Calculations on gaseous Ba(NMe2)2 with PBE0-D3(BJ) yield a Ba-N distance (centre to ligand) of 2.384 Å, an intrinsic atomic orbital charge on the central Ba of 1.93 e and a Bader charge on the central Ba of 1.49 e.